{"formula": "SnPbAl4O8", "sg": "No. 6", "xc": "DFT (PBEsol)", "Pb–neighbour distance averaged over the 3 closest atoms [Å]": 2.422, "Sn–neighbour distance averaged over the 3 closest atoms [Å]": 2.188}